Simulation summary

According to B2GP-PLYP-D3(BJ)//ωB97X-D3(BJ), gaseous RhCl(CO)⁺ (doublet, cation of: carbonylchlororhodium) has a quartet–doublet electronic energy gap (E$_{Q}$ − E$_{D}$) of 0.41 eV. At the B2GP-PLYP-D3(BJ)//ωB97X-D3(BJ) level, gaseous IrF2Cl⁻ (doublet, anion of: chlorodifluoroiridium) (remark: a ground state's spin is unsure) shows a quartet–doublet electronic energy gap (E$_{Q}$ − E$_{D}$) of 0.04 eV. According to B2GP-PLYP-D3(BJ)//ωB97X-D3(BJ), gaseous Cr(CO)5⁺ (doublet, cation of: pentacarbonylchromium) (remark: a ground state's spin is unsure) has a quartet–doublet electronic energy gap (E$_{Q}$ − E$_{D}$) of 0.43 eV. According to PBE0-D3(BJ)//ωB97X-D3(BJ), gaseous IrF2(OH)⁻ (doublet, anion of: difluoro(hydroxo)iridium) has a quartet–doublet electronic energy gap (E$_{Q}$ − E$_{D}$) of 0.10 eV. At the B2GP-PLYP-D3(BJ)//ωB97X-D3(BJ) level, gaseous MnBr(CO)3⁻ (doublet, anion of: bromotricarbonylmanganese) (remark: spin-contaminated) shows a quartet–doublet electronic energy gap (E$_{Q}$ − E$_{D}$) of 1.08 eV. According to PBE0-D3(BJ)//ωB97X-D3(BJ), gaseous Ti(SH)2⁻ (doublet, anion of: bis(sulfanyl)titanium) (remark: a ground state's spin is unsure) has a quartet–doublet electronic energy gap (E$_{Q}$ − E$_{D}$) of -0.05 eV. At the PBE0-D3(BJ)//ωB97X-D3(BJ) level, gaseous Ru(dmae) (name: (2-dimethylaminoethoxo)ruthenium) (remark: a ground state's spin is unsure) shows a quartet–doublet electronic energy gap (E$_{Q}$ − E$_{D}$) of 0.06 eV. At the r²SCAN-D4//ωB97X-D3(BJ) level, gaseous Os(OH)2⁺ (doublet, cation of: dihydroxoosmium) (remark: a ground state's spin is unsure) shows a quartet–doublet electronic energy gap (E$_{Q}$ − E$_{D}$) of 0.05 eV. According to ωB97M-V//ωB97X-D3(BJ), gaseous NiCpF⁺ (doublet, cation of: (cyclopentadienyl)fluoronickel) (remark: spin-contaminated) has a quartet–doublet electronic energy gap (E$_{Q}$ − E$_{D}$) of 0.56 eV. According to r²SCAN-D4//ωB97X-D3(BJ), gaseous OsH4⁺ (doublet, cation of: osmium tetrahydride) has a quartet–doublet electronic energy gap (E$_{Q}$ − E$_{D}$) of 0.38 eV. According to PBE0-D3(BJ)//ωB97X-D3(BJ), gaseous Zr(OtBu) (name: (tert-butoxo)zirconium) has a quartet–doublet electronic energy gap (E$_{Q}$ − E$_{D}$) of 0.09 eV. At the r²SCAN-D4//ωB97X-D3(BJ) level, gaseous Ir(OAc)⁻ (doublet, rearranged, anion of: (acetato)iridium) (remark: a ground state's spin is unsure) shows a quartet–doublet electronic energy gap (E$_{Q}$ − E$_{D}$) of -0.02 eV. At the r²SCAN-D4//ωB97X-D3(BJ) level, gaseous Ta(OH)2 (name: dihydroxotantalum) (remark: a ground state's spin is unsure) shows a quartet–doublet electronic energy gap (E$_{Q}$ − E$_{D}$) of 0.00 eV. According to B2GP-PLYP-D3(BJ)//ωB97X-D3(BJ), gaseous OsBr4⁺ (doublet, cation of: osmium tetrabromide) has a quartet–doublet electronic energy gap (E$_{Q}$ − E$_{D}$) of 0.26 eV. According to B2GP-PLYP-D3(BJ)//ωB97X-D3(BJ), gaseous MoCpCl(CO)⁺ (doublet, cation of: carbonylchloro(cyclopentadienyl)molybdenum) (remark: a ground state's spin is unsure) has a quartet–doublet electronic energy gap (E$_{Q}$ − E$_{D}$) of 0.29 eV. According to B2GP-PLYP-D3(BJ)//ωB97X-D3(BJ), gaseous OsMe4⁻ (doublet, anion of: tetramethylosmium) has a quartet–doublet electronic energy gap (E$_{Q}$ − E$_{D}$) of 0.42 eV.